| compound | symmetry | case | functional | remark | result |
|---|---|---|---|---|---|
| H at a subsurface interstitial site of FM Co(0001) | - | the most weakly bound atom of an adsorbed layer of 10.5 H atoms/nm² (5 per cell), with the others left on the surface, most stable site 2.15 to 4.3 Å deep | r2SCAN+rVV10 on rescaled rev-vdW-DF2 geometries | the same calculation in rev-vdW-DF2 missed its lab check on pure metals | energy relative to H on the surface 0.61 eV |
| α-cristobalite SiO2(101) with 4.9 F per nm² | - | recoil ejection of SiF from the surface, kick 50° from the outward normal at a random open azimuth to the group SiF as a whole, which has 3 Si-O bonds to the surface and whose Si lies 1.45 Å below the highest atom, 1.63 nm² cell at 0 K, one trajectory after a recoil of 29.55 eV | r2SCAN molecular dynamics | - | rise of the SiF (at 7.44 fs) 0.51 Å; rise of the SiF (at 17.27 fs) 1.05 Å; rise of the SiF (at 28.75 fs) 1.54 Å; rise of the SiF (at 40.65 fs) 2.00 Å; rise of the SiF (at 55.91 fs) 2.54 Å; rise of the SiF (at 71.71 fs) 3.02 Å |
| GaN | - | Al_Ga-N_i associate, charge +2, C1 symmetry, local vibrational mode: the 5th highest of 8, in a phonon gap | r2SCAN | - | share of the mode's kinetic energy (on a nearby N) 0.26; share of the mode's kinetic energy (on the defect's Al) 0.20; share of the mode's kinetic energy (on the defect's N) 0.19; share of the mode's kinetic energy (on an N 1.18 Å from the defect's N) 0.17; angle of the motion from the c axis (for the defect's Al) 8 degrees |
| isolated Y atom on a single WSe2 layer | - | - | transition-state theory on r2SCAN+rVV10 | this method missed its lab check on barriers; the prefactor is assumed, and may be tenfold off | rate per path of hopping in the easiest direction (25 °C) 12000 s⁻¹; rate per path of hopping in the easiest direction (100 °C) 860000 s⁻¹; rate per path of hopping in the easiest direction (250 °C) 1.2e+08 s⁻¹; rate per path of hopping in the easiest direction (400 °C) 2e+09 s⁻¹ |
| amorphous indium-gallium oxide (2:1 In:Ga) | - | 11 O atoms (those within 4 Å of the defect) at interstitial H (charge -1; as H on metal; nearest metals Ga at 1.8 Å, In at 1.9 Å, Ga at 2.5 Å, Ga at 2.9 Å and Ga at 3.1 Å) | r2SCAN | not checked against measurements; a learned potential made the glass; usually not the lowest form at this charge; without the cell's charged background, about 0.2 eV higher per unit of positive charge | mean initial-state O 1s binding-energy shift (relative to the same atoms without the defect) -0.16 eV |
| hydrogen interstitial (H_i) in the vicinity of the bixbyite In2O3(001)–amorphous Al2O3 interface | - | 1.2 Å into the amorphous Al2O3 from interface 1, bonded to 1 O at charge +1, bonded to 2 In at charge -1 | HSE06 | one site in one model; one charge is only metastable; this method missed its lab check; includes rebonding | vertical level above valence band of bixbyite In2O3 (charge 0 to +1) 0.59 eV; relaxation energy after the vertical transition (charge 0 to +1) 5.24 eV; mass-weighted displacement ΔQ between the charge states (+1/0) 3.8 amu^½ Å |
| Dy-doped anatase TiO2 with 1 Dy on the Ti sublattice and 1 H at interstitial sites per 16 f.u. | - | lowest arrangement found, stress-free, space group Pm, the ideal anatase cell's axes a ≤ b | PBEsol on r2SCAN+rVV10 geometries | this method missed its lab check | optical permittivity along a 6.39; optical permittivity along b 6.50; optical permittivity along c 5.95 |
| initially bare hexagonal La2O3(0001) after adsorption of 5.8 HBr per nm² | - | 1.20 nm² cell | r2SCAN+rVV10 | a rebuilt layer, which a real surface needn't reach; from a provisional projection | mean ICOHP of the intact back bonds to La before the modification (surface O bonded to 1 H of the added atoms) -2.35 eV; mean ICOHP of the intact back bonds to La after the modification (surface O bonded to 1 H of the added atoms) -1.83 eV |
| In-Ga-Zn oxide (amorphous, 1:3:6 metal atomic ratio) | - | Ga atom (bonded to 4 O; 3.60 Å from the defect) at an O vacancy (charge 0; the missing O was bonded to 1 Ga and 3 Zn; nearest metals Zn at 1.7 Å, Zn at 1.7 Å, Zn at 1.9 Å, Ga at 2.1 Å and Ga at 3.3 Å) | r2SCAN | such values missed their lab check; a learned potential made the glass | quadrupole coupling C_Q of ⁷¹Ga 9.3 MHz; field-gradient asymmetry η 0.41 |
| 3C-SiC | F-43m, No. 216 | P_Si-V_Si associate, in its lowest form at each charge | HSE06 | the spin is unsure; not checked against measurements | transition level above the valence band top at a hydrostatic volume change of -1.5% (0/-1) 1.923 eV; transition level above the valence band top at a hydrostatic volume change of +1.5% (0/-1) 1.922 eV; transition level above the valence band top at -2% biaxial strain in the (001) plane in the most favourable orientation (0/-1) 1.796 eV; transition level above the valence band top at +2% biaxial strain in the (001) plane in the most favourable orientation (0/-1) 1.728 eV; transition level above the valence band top at -1% strain under uniaxial stress along [110] in the most favourable orientation (0/-1) 1.829 eV; transition level above the valence band top at +1% strain under uniaxial stress along [110] in the most favourable orientation (0/-1) 1.848 eV |
| MoF6* → MoF5* + F* step on Si-terminated t-MoSi2(112) at a N(CH3)2 precoverage of 3.2 nm⁻² | - | 1.24 nm² cell | rev-vdW-DF2 | this method missed its lab check on clean surfaces' barriers; the saddle is mainly another motion than the bond's breaking | activation barrier from the adsorbed reactant 0.49 eV |
| (0001)-oriented Ru surface carrying 25% of a monolayer of O in hcp hollows with 2×2 ordering | - | reaction InMe3 → InMe2* + Me* (dissociative adsorption), 1.01 nm² cell | RPBE//r2SCAN+rVV10 | not checked against measurements | adsorption energy before reaction (negative if bound) 0.44 eV; reaction energy (from the separated reactants to the product) -0.20 eV |
| Si(100)-(2×1), with one H on each dimer atom | - | C atom (in C5HCuF6O2; bonded to O and 2 C; one of 2 alike) of the adsorbed product of the step Si-H* + Cu(hfac)2 → Si-Cu(hfac)* + Hhfac, coverage 0.85 per nm² | HSE06 ΔSCF on r2SCAN+rVV10 geometries | not checked against measurements; the product may have lower forms; less sure, as electrons probably drifted into a level that the hole pulls down | core-level C 1s binding-energy shift (relative to C bonded to 4 H in gaseous CH4) 1.12 eV |
| monoclinic HfO2 | P21/c | S on O's site next to a vacancy of O, charge -1, spin 1/2, on the O site with 3 Hf at a mean 2.08 Å and the O site with 3 Hf at a mean 2.08 Å, about C1 symmetry, nucleus: Hf with 6 O at 2.03 to 2.30 Å and 1 S at 3.32 Å, 3.87 Å from the atom with the most spin | HSE06 | this charge is never the stable one | net spin on the atom (in its Voronoi cell) -0.026 electrons; net s spin on the atom (in its PAW sphere) -0.001 electrons; net p spin on the atom (in its PAW sphere) -0.001 electrons; net d spin on the atom (in its PAW sphere) -0.015 electrons |
| Mo2C | Pbcn | dissolved Pt, rich limits set by the pure elements or spontaneous vacancies, ignoring other compounds | PBEsol on r2SCAN geometries | the same calculation in r2SCAN missed its lab check | equilibrium activation energy of diffusion by Mo vacancies, from its most stable site (Mo-rich) 5.32 eV; equilibrium activation energy of diffusion by Mo vacancies, from its most stable site (C-rich) 5.02 eV |
| vapor-phase oxidative addition (OA) step Mo(C6H6)(CO)2 + CH4 → MoH(C6H6)(CH3)(CO)2 | - | - | r2SCAN-D4//ωB97X-D3(BJ) | the same calculation in ωB97M-V missed its lab check on activation energies; part of the path wasn't followed, so the barrier may be higher | activation enthalpy at 298 K (from separated reactants, singlet path) 22.5 kJ/mol |